- In₂Ga₄ScAlO₁₂ [P1, #1]: PBEsol Sc–neighbour distance averaged over the 6 closest atoms 2.131 angstrom
- Sc₅InY₂N₈ [Pm, #6]: r2SCAN Sc–neighbour distance averaged over the 6 closest atoms 2.286 angstrom, In–neighbour distance averaged over the 6 closest atoms 2.351 angstrom